Computed values

crystal	space group	system	theory	electron effective mass [m_0]
Sn4S7Se	Cm	+1% [001] uniaxial strain	LDA	0.31
ilmenite NaBiO3	R-3	[11-20], [1-100] shear strain component = +3.6%	PBEsol	0.35